{"formula": "V4Mo3", "sg": "R-3m", "case": "(0001) surface, 6.2 Å film", "xc": "LDA", "remark": "doubtful: it includes the strain energy of another functional's geometry", "surface energy σ [J/m2]": 3.6}
{"formula": "Sc3GaO", "sg": "P63/mmc", "case": "(10-10) surface, 15.8 Å film", "xc": "HSEsol", "remark": "doubtful: it includes the strain energy of another functional's geometry", "surface energy σ [J/m2]": 1.4}
{"formula": "ZrTa2", "sg": "P63/mmc", "case": "(10-10) surface, 14.4 Å film", "xc": "r²SCAN+D3(BJ)", "surface energy σ [J/m2]": 2.5}
{"formula": "Al3In2P4Sb", "sg": "R3m", "case": "(11-20) face, 8.2 Å thick film", "xc": "HSE06", "surface energy σ [J/m2]": 0.7}
{"formula": "Al3Ru5Ti2", "sg": "P2/m", "case": "(110) face, 11.1 Å thick film", "xc": "PBEsol", "surface energy σ [J/m2]": 3.0}
{"formula": "CrIr2Pd", "sg": "R-3m", "case": "(11-20) face, 8.0 Å thick film", "xc": "HSE06", "remark": "doubtful: it includes the strain energy of another functional's geometry", "surface energy σ [J/m2]": 2.5}
{"formula": "BGaInSb3", "sg": "Imm2", "case": "(100) face, 6.2 Å thick film", "xc": "PBEsol", "surface energy σ [J/m2]": 0.5}
{"formula": "Ag4SnSb", "sg": "P4/mmm", "case": "(110) surface, 10.5 Å film", "xc": "HSE06", "remark": "doubtful: it includes the strain energy of another functional's geometry", "surface energy σ [J/m2]": 0.3}
{"formula": "Nb2TiZn6", "sg": "P6/mmm", "case": "(10-10) face, 6.3 Å thick film", "xc": "PBEsol", "surface energy σ [J/m2]": 1.9}
{"formula": "AuPd2Y2", "sg": "P4/mbm", "case": "(100) face, 11.1 Å thick film", "xc": "PBEsol", "surface energy σ [J/m2]": 1.4}
{"formula": "CsZnInP2", "sg": "C2/m", "case": "(010) surface, 4.2 Å film", "xc": "LDA", "remark": "doubtful: it includes the strain energy of another functional's geometry", "surface energy σ [J/m2]": 0.5}
{"formula": "C4Ti2VW", "sg": "R3m", "case": "(11-20) face, 6.0 Å thick film", "xc": "PET-OMAD-S (machine-learned potential)", "surface energy σ [J/m2]": 3.4}
{"formula": "Co5Cu2", "sg": "Immm", "case": "(100) surface, 4.9 Å film", "xc": "AM05", "remark": "doubtful: it includes the strain energy of another functional's geometry", "surface energy σ [J/m2]": 2.8}
{"formula": "MnTa4", "sg": "I4/m", "case": "(100) face, 10.8 Å thick film", "xc": "HSE06", "remark": "doubtful: it includes the strain energy of another functional's geometry", "surface energy σ [J/m2]": 3.2}
{"formula": "Cr8N", "sg": "P42/mnm", "case": "(100) surface, 4.1 Å film", "xc": "PBEsol", "surface energy σ [J/m2]": 3.3}
{"formula": "Al5AuIrLa", "sg": "Imm2", "case": "(010) face, 11.0 Å thick film", "xc": "PET-OMAD-S (machine-learned potential)", "surface energy σ [J/m2]": 1.3}